{"formula": "SnO (tin(II) oxide)", "case": "2D form, -3% uniaxial strain along the shortest lattice vector", "xc": "HSE06@PBE", "computed smallest direct gap [eV]": 4.122}
{"formula": "rhombohedral CuAg7O4", "sg": "R-3m", "case": "biaxial ε∥ = +1%, (10-10) plane", "xc": "PBE", "remark": "doubtful: the gap is so narrow that the bands may be crossed or inverted", "computed smallest direct gap [eV]": 0.050}
{"formula": "Mo3SSe3Te2", "case": "2D form, strained +0.5% along both in-plane axes", "xc": "HSE06@PBE", "computed smallest direct gap [eV]": 1.906}
{"formula": "triclinic RbAgIn2Br8", "sg": "P-1", "case": "at a pressure of 2 GPa", "xc": "HSE06@PBE", "computed smallest direct gap [eV]": 2.045}
{"formula": "monoclinic Hf2TiGeO8", "sg": "Cm", "xc": "HSEsol", "computed smallest direct gap [eV]": 4.705}
{"formula": "wurtzite AlP", "sg": "P63mc", "xc": "HSE06@PBE", "computed smallest direct gap [eV]": 3.150, "experiment": "AlP (phase not stated): smallest direct gap = 3.62 eV (77 K)"}
{"formula": "monoclinic Cs2SnPbCl3Br3", "sg": "Pm", "xc": "PBE", "computed smallest direct gap [eV]": 1.421}
{"formula": "WTe2 (tungsten(IV) telluride)", "case": "2D form, strained +1% along both in-plane axes", "xc": "WC", "computed smallest direct gap [eV]": 1.047}
{"formula": "hexagonal Na3P", "sg": "P63/mmc", "xc": "PBE", "computed smallest direct gap [eV]": 0.491}
{"formula": "brownmillerite-type Sr2In2O5", "case": "uniaxial strain ∥ [100]: +1.6%, transverse dimensions constant", "xc": "r2SCAN", "computed smallest direct gap [eV]": 1.390}
{"formula": "rhombohedral KAuBrI", "sg": "R3m", "case": "at a pressure of 1.5 GPa", "xc": "GLLB-SC", "computed smallest direct gap [eV]": 0.557}
{"formula": "orthorhombic ordered Mg0.5Zn0.5F2", "sg": "Cmmm", "case": "biaxial ε∥ = -0.75%, (001) plane", "xc": "r2SCAN", "computed smallest direct gap [eV]": 5.926}
{"formula": "monoclinic Cd6S3Se2Te", "sg": "Cm", "xc": "RPBE+D3", "computed smallest direct gap [eV]": 0.626}
{"formula": "trigonal Sn2Ti2SSe7", "sg": "P3m1", "case": "ε_[11-20] = +2.4%, uniaxial", "xc": "r2SCAN", "computed smallest direct gap [eV]": 0.230}
{"formula": "monoclinic MgH4ZnO4", "sg": "P2/m", "xc": "HSE06@PBE", "computed smallest direct gap [eV]": 5.195}
{"formula": "tetragonal B2AsSb", "sg": "P-4m2", "case": "biaxial ε∥ = +2%, (001) plane", "xc": "HSE06", "computed smallest direct gap [eV]": 1.335}